r2SCAN gives the (100) surface plane of ordered W0.5Mo0.5 (space group P4/nmm, #129) (6.7 Å thin film) a surface energy of 3.35 J m-2. HSE06 gives the (10-10) surface of MgYNi2Si2 (space group P-3m1) (7.0 Å film) a DOS within ~0.2 eV of EF of 0.355 states/eV per atom.